Computed values

1. LiCu2Sn [P6_3/mmc], compare: mixture: RPBE against the same mixture relaxed again E_RPBE(compound) − E_RPBE(competing-phase mixture) 2 meV per atom
2. MnNi5 [Cmmm], compare: mixture: RPBE against the same mixture relaxed again E_RPBE(compound) − E_RPBE(competing-phase mixture) 4 meV per atom